First-principles data

At the r2SCAN level, an O atom (bonded to 2 Ga and 1 Zn; 3.32 Å from the defect) at an O vacancy holding one H (charge -1; as H on metal; the missing O was bonded to 1 In and 2 Zn; nearest metals Zn at 1.9 Å, In at 2.2 Å, Zn at 2.4 Å, Ga at 3.0 Å and Zn at 3.5 Å) in amorphous form of InGaZnO4 (remark: such values missed their lab check; a learned potential made the glass; metals trap two of the electrons, and in HSE06 such forms are almost never as stable as charge +1) shows a ¹⁷O quadrupole coupling constant (C_Q) of 6.02 MHz and a ηQ of 0.03.